Calculated properties

1. hydroxylated anatase TiO2(001), with 4.7 terminal OH per nm², reaction O-H* + Ti(OtBu)4 → O-Ti(OtBu)3* + tBuOH (first ligand exchange), 1.28 nm² cell: r²SCAN+rVV10 Ti-O bond length of the newly formed bond in the product 1.89 angstrom